Compound  Symmetry  Case  Theory  Remark  Result
ZrSi₂  No. 63  unsupported nanowire of diameter 1.56 nm with its axis along [001], made, 42 atoms per repeat, as Zr14Si28, 300 K, current along the wire  PBEsol on rescaled r2SCAN geometries  not checked against measurements; partly reconstructed from the ideal cut  ballistic conductance Gb 8.48 G₀; G_ballistic/A 0.348 ×10¹⁵ S/m²; specific ballistic conductance (G/A) divided by its bulk value 0.922; (σ/τ)/(σ/τ)_bulk at equal constant τ 0.342
Al₃Sc  No. 221  unsupported nanowire of diameter 2.15 nm with its axis along [111], made, 151 atoms per repeat, as Al113Sc38, 300 K, current along the wire  RPBE on rescaled r2SCAN geometries  not checked against measurements; the k-mesh may miscount a channel  ballistic conductance Gb 8.76 G₀; G_ballistic/A 0.182 ×10¹⁵ S/m²; specific ballistic conductance (G/A) divided by its bulk value 0.340; (σ/τ)/(σ/τ)_bulk at equal constant τ 0.0811
Ti  No. 194  unsupported nanowire of diameter 0.47 nm with its axis along [2-1-10], made, 3 atoms per repeat, 300 K, current along the wire  PBEsol on rescaled r2SCAN geometries  not checked against measurements  ballistic quantum conductance at ΔEF = -0.2 eV 1.83 G₀; ballistic quantum conductance at ΔEF = -0.1 eV 2.57 G₀; ballistic quantum conductance at ΔEF = +0.1 eV 3.32 G₀; ballistic quantum conductance at ΔEF = +0.2 eV 2.45 G₀
Ni  No. 225  unsupported nanowire of diameter 0.47 nm with its axis along [111], made, 10 atoms per repeat, 300 K, current along the wire  DFT (PBEsol)  not checked against measurements; a lower magnetic state may have been missed  ballistic conductance Gb 2.71 G₀; G_ballistic/A 1.21 ×10¹⁵ S/m²; specific ballistic conductance (G/A) divided by its bulk value 0.667; (σ/τ)/(σ/τ)_bulk at equal constant τ 0.545; majority-spin ballistic conductance fraction G_maj/(G_maj + G_min) 36 %
Al₃Ir  No. 194  unsupported nanowire of diameter 1.35 nm with its axis along [2-1-10], made, 40 atoms per repeat, as Al30Ir10, 300 K, current along the wire  PBEsol on rescaled r2SCAN geometries  not checked against measurements  ballistic conductance Gb 8.58 G₀; G_ballistic/A 0.465 ×10¹⁵ S/m²; specific ballistic conductance (G/A) divided by its bulk value 1.73; (σ/τ)/(σ/τ)_bulk at equal constant τ 1.47
TaC  Fm-3m  free-standing 0.79 nm diameter [110] nanowire, 14 atoms per repeat, as Ta7C7, 300 K, current along the wire  DFT (r2SCAN)  not checked against measurements; magnetic here, unlike the bulk, perhaps spuriously; functionals differ widely on its moments; another spin state competes  ballistic conductance Gb 3.00 G₀; G_ballistic/A 0.471 ×10¹⁵ S/m²; specific ballistic conductance (G/A) divided by its bulk value 0.438; (σ/τ)/(σ/τ)_bulk at equal constant τ 0.166; majority-spin ballistic conductance fraction G_maj/(G_maj + G_min) 67 %
Cu₂Al₃  No. 164  unsupported nanowire of diameter 1.06 nm with its axis along [2-1-10], made, 25 atoms per repeat, as Al15Cu10, 300 K, current along the wire  DFT (r2SCAN)  not checked against measurements; magnetic here, unlike the bulk, perhaps spuriously; not relaxed again in its lowest spin state; another spin state competes  ballistic quantum conductance at ΔEF = -0.2 eV 7.08 G₀; ballistic quantum conductance at ΔEF = -0.1 eV 7.30 G₀; ballistic quantum conductance at ΔEF = +0.1 eV 7.63 G₀; ballistic quantum conductance at ΔEF = +0.2 eV 6.65 G₀
Rh  No. 225  unsupported nanowire of diameter 0.98 nm with its axis along [100], made, 21 atoms per repeat, 300 K, current along the wire  RPBE on rescaled r2SCAN geometries  not checked against measurements; functionals differ widely on its moments  ballistic quantum conductance at ΔEF = +0.2 eV 13.7 G₀
Co  No. 225  unsupported nanowire of diameter 0.87 nm with its axis along [110], made, 14 atoms per repeat, 300 K, current along the wire  r2SCAN on rescaled PBEsol geometries  not checked against measurements; a lower magnetic state may have been missed  ballistic conductance Gb 10.7 G₀; G_ballistic/A 1.36 ×10¹⁵ S/m²; specific ballistic conductance (G/A) divided by its bulk value 1.05; (σ/τ)/(σ/τ)_bulk at equal constant τ 1.01; majority-spin ballistic conductance fraction G_maj/(G_maj + G_min) 47 %
PtAl₂  No. 225  unsupported nanowire of diameter 1.46 nm with its axis along [110], made, 41 atoms per repeat, as Al27Pt14, 300 K, current along the wire  RPBE on rescaled r2SCAN geometries  not checked against measurements  ballistic quantum conductance at ΔEF = -0.2 eV 9.66 G₀; ballistic quantum conductance at ΔEF = -0.1 eV 9.81 G₀; ballistic quantum conductance at ΔEF = +0.1 eV 9.76 G₀; ballistic quantum conductance at ΔEF = +0.2 eV 11.0 G₀
NbSi₂  No. 180  unsupported nanowire of diameter 1.01 nm with its axis along [0001], made, 36 atoms per repeat, as Nb12Si24, 300 K, current along the wire  PBEsol + non-self-consistent spin-orbit coupling on rescaled r2SCAN geometries  not checked against measurements; partly reconstructed from the ideal cut; functionals differ widely on its moments; its moments gain little, and may vanish with more k-points  ballistic quantum conductance at ΔEF = -0.2 eV 2.80 G₀; ballistic quantum conductance at ΔEF = -0.1 eV 2.52 G₀; ballistic quantum conductance at ΔEF = +0.1 eV 3.78 G₀; ballistic quantum conductance at ΔEF = +0.2 eV 3.26 G₀
OsAl  No. 221  unsupported nanowire of diameter 0.99 nm with its axis along [110], made, 24 atoms per repeat, as Al12Os12, 300 K, current along the wire  DFT (r2SCAN)  not checked against measurements; partly reconstructed from the ideal cut; very sensitive to the Fermi level  ballistic conductance Gb 1.33 G₀; G_ballistic/A 0.135 ×10¹⁵ S/m²; specific ballistic conductance (G/A) divided by its bulk value 0.0993; (σ/τ)/(σ/τ)_bulk at equal constant τ 0.0252
Re  No. 194  unsupported nanowire of diameter 0.74 nm with its axis along [2-1-10], made, 8 atoms per repeat, 300 K, current along the wire  DFT (r2SCAN)  not checked against measurements; partly reconstructed from the ideal cut  ballistic quantum conductance at ΔEF = -0.2 eV 7.14 G₀; ballistic quantum conductance at ΔEF = -0.1 eV 6.40 G₀; ballistic quantum conductance at ΔEF = +0.1 eV 7.03 G₀; ballistic quantum conductance at ΔEF = +0.2 eV 7.17 G₀
NbAs  No. 109  unsupported nanowire of diameter 1.65 nm with its axis along [100], made, 42 atoms per repeat, as Nb21As21, 300 K, current along the wire  PBEsol on rescaled r2SCAN geometries  not checked against measurements; partly reconstructed from the ideal cut; its moments gain little, and may vanish with more k-points  ballistic quantum conductance at ΔEF = -0.2 eV 6.82 G₀; ballistic quantum conductance at ΔEF = -0.1 eV 6.70 G₀; ballistic quantum conductance at ΔEF = +0.1 eV 5.94 G₀; ballistic quantum conductance at ΔEF = +0.2 eV 5.59 G₀
Pt2Al3  P-3m1  free-standing 0.62 nm diameter [0001] nanowire, 10 atoms per repeat, as Al6Pt4, 300 K, current along the wire  PBEsol + non-self-consistent spin-orbit coupling on rescaled r2SCAN geometries  not checked against measurements; gapped, so only thermal carriers conduct and the value is very unsure  ballistic conductance Gb 0.0832 G₀; G_ballistic/A 0.0211 ×10¹⁵ S/m²; specific ballistic conductance (G/A) divided by its bulk value 0.0692; (σ/τ)/(σ/τ)_bulk at equal constant τ 0.0269
Nb3Al  Pm-3n  free-standing 0.86 nm diameter [110] nanowire, 24 atoms per repeat, as Al6Nb18, 300 K, current along the wire  RPBE on rescaled r2SCAN geometries  not checked against measurements; functionals differ widely on its moments  ballistic conductance Gb 1.27 G₀; G_ballistic/A 0.169 ×10¹⁵ S/m²; specific ballistic conductance (G/A) divided by its bulk value 0.171; (σ/τ)/(σ/τ)_bulk at equal constant τ 0.0519; majority-spin ballistic conductance fraction G_maj/(G_maj + G_min) 43 %
Al3Hf  I4/mmm  free-standing 0.62 nm diameter [100] nanowire, D022 structure, 7 atoms per repeat, as Al5Hf2, 300 K, current along the wire  PBEsol + non-self-consistent spin-orbit coupling on rescaled r2SCAN geometries  not checked against measurements; run without spin, though it may be magnetic  ballistic quantum conductance at ΔEF = -0.2 eV 1.34 G₀; ballistic quantum conductance at ΔEF = -0.1 eV 1.44 G₀; ballistic quantum conductance at ΔEF = +0.1 eV 3.09 G₀; ballistic quantum conductance at ΔEF = +0.2 eV 3.25 G₀
TiSi2  Cmcm  free-standing 1.47 nm diameter [100] nanowire, 42 atoms per repeat, as Ti14Si28, 300 K, current along the wire  RPBE on rescaled r2SCAN geometries  not checked against measurements; functionals differ widely on its moments; its moments gain little, and may vanish with more k-points  ballistic conductance Gb 6.55 G₀; G_ballistic/A 0.295 ×10¹⁵ S/m²; specific ballistic conductance (G/A) divided by its bulk value 0.826; (σ/τ)/(σ/τ)_bulk at equal constant τ 0.320; majority-spin ballistic conductance fraction G_maj/(G_maj + G_min) 53 %
Ru2Al3  I4/mmm  free-standing 0.63 nm diameter [110] nanowire, 10 atoms per repeat, as Al6Ru4, 300 K, current along the wire  PBEsol on rescaled r2SCAN geometries  not checked against measurements  ballistic quantum conductance at ΔEF = -0.2 eV 4.86 G₀; ballistic quantum conductance at ΔEF = -0.1 eV 4.70 G₀; ballistic quantum conductance at ΔEF = +0.1 eV 4.69 G₀; ballistic quantum conductance at ΔEF = +0.2 eV 4.78 G₀
Ta₂N  No. 164  unsupported nanowire of diameter 1.08 nm with its axis along [2-1-10], made, 21 atoms per repeat, as Ta14N7, 300 K, current along the wire  PBEsol on rescaled r2SCAN geometries  not checked against measurements  ballistic conductance Gb 5.32 G₀; G_ballistic/A 0.456 ×10¹⁵ S/m²; specific ballistic conductance (G/A) divided by its bulk value 0.659; (σ/τ)/(σ/τ)_bulk at equal constant τ 0.274; majority-spin ballistic conductance fraction G_maj/(G_maj + G_min) 51 %
Pd₂Al₃  No. 164  unsupported nanowire of diameter 1.03 nm with its axis along [10-10], made, 38 atoms per repeat, as Al22Pd16, 300 K, current along the wire  DFT (r2SCAN)  not checked against measurements  ballistic quantum conductance at ΔEF = -0.2 eV 5.09 G₀; ballistic quantum conductance at ΔEF = -0.1 eV 2.71 G₀; ballistic quantum conductance at ΔEF = +0.1 eV 3.90 G₀; ballistic quantum conductance at ΔEF = +0.2 eV 4.37 G₀
OsSi  Pm-3m  free-standing 0.79 nm diameter [110] nanowire, 16 atoms per repeat, as Os8Si8, 300 K, current along the wire  RPBE on rescaled r2SCAN geometries  not checked against measurements  ballistic quantum conductance at ΔEF = -0.2 eV 7.24 G₀; ballistic quantum conductance at ΔEF = -0.1 eV 6.51 G₀; ballistic quantum conductance at ΔEF = +0.1 eV 5.44 G₀; ballistic quantum conductance at ΔEF = +0.2 eV 5.66 G₀
AuAl₂  No. 225  unsupported nanowire of diameter 1.16 nm with its axis along [110], made, 25 atoms per repeat, as Al16Au9, 300 K, current along the wire  DFT (r2SCAN)  not checked against measurements  ballistic conductance Gb 9.04 G₀; G_ballistic/A 0.660 ×10¹⁵ S/m²; specific ballistic conductance (G/A) divided by its bulk value 0.926; (σ/τ)/(σ/τ)_bulk at equal constant τ 0.598